First-principles data

Calculations on an additional antimony atom in the amorphous Ta36Si14N50 matrix (optimized from starting points in the largest free-volume pockets, avg. over sites) with RPBE on r²SCAN geometries (remark: the same calculation in r2SCAN missed its lab check; a learned potential made the glass; the glass settled further at some sites; other atoms move most in some hops; single hops understate the barrier to diffusion) yield an energy barrier of the most facile single hop of 1.68 eV and an E_sol at the saddle point of the easiest hop, referenced to bulk Sb of 3.96 eV.